An O atom (bonded to 1 In, 1 Ga and 2 Zn at 1.85 to 2.19 Å) in low-density amorphous structure of InGaZnO$_4$ at 5.24 grams per cubic centimetre (no defects, quench #5) was studied in r²SCAN with semicore states (remark: such values missed their lab check; a learned potential made the glass), where its NQCC C_Q for ¹⁷O equals -2.33 MHz.